Q: What does BLYP give for Hf2 Rh1 Ru1(110) [P4/mmm] (film thickness 6.8 Å)?
A: The E_surf is 1.49 J/m².